Simulation summary

crystal; symmetry; system; experiment; theory; remark; result
CuSn2; No. 225; -; -; r2SCAN meta-GGA; -; formation enthalpy 0.09 eV per atom
Mg3ZnSe4; No. 215; -; -; DD-RSH-CAM with spin-orbit coupling; -; calculated smallest vertical gap relative to the band gap E_g, both from DD-RSH-CAM 0.00 eV
Ni16Ti7RuO32; No. 215; -; -; HSE06 hybrid DFT; -; cell volume per atom 10.3 Å³/atom
Ba3SrSb2O9; No. 2; (001)-oriented surface; -; r2SCAN meta-GGA; -; IP 3.74 eV
Ca3Ga2P4; No. 15; (010)-oriented surface; -; r2SCAN+rVV10; -; surface formation energy 0.83 J/m^2
ThAu2; No. 191; -; -; r2SCAN meta-GGA; -; "shear elastic modulus 35 GPa; modulus of elasticity 95 GPa"
Sr3Al3Ge2SbO14; P321; -; -; r2SCAN meta-GGA; -; formation enthalpy -2.77 eV per atom
C2AS; No. 113; -; density = 3.048 g/cm³ (gehlenite); r2SCAN meta-GGA; -; "mass density 3.07 g/cc; E_hull (compound itself excluded from the hull) 23 meV per atom; atomization energy per atom 6.29 eV per atom"
Na24Er7LuBr48; No. 2; -; -; r2SCAN+rVV10; -; "mass density 4.21 g/cc; E_hull (compound itself excluded from the hull) 7 meV per atom"
Li8In3; No. 166; (10-14)-oriented surface; -; r2SCAN meta-GGA; -; work function 3.05 eV
Tl24Zn7GeCl40; No. 119; (110)-oriented surface; -; r2SCAN meta-GGA; perhaps lowered by a distortion; surface formation energy 0.15 J/m^2
Mg8Be(AsO3)(As2O7)3(AsO4)·8H2O; No. 1; without spin polarization; -; r2SCAN meta-GGA; -; "mass density 3.33 g/cc; atomization energy per atom 4.32 eV per atom"
TiOsCu; No. 194; -; -; r2SCAN meta-GGA; -; lowest antisite pair formation energy 1.24 eV
β-germanium nitride; No. 176; -; -; HSE06 hybrid DFT; -; calculated electronic band gap 3.74 eV
FeAlB; Pmma; (311) surface; -; r2SCAN meta-GGA; on (311), C next to Al and Fe, H to B and Fe; CH4 dissociated-state energy with the fragments next to each other (r2SCAN meta-GGA) -0.16 eV
Mn8Si2B3; No. 59; (021)-oriented surface; -; r2SCAN meta-GGA; -; surface formation energy 2.21 J/m^2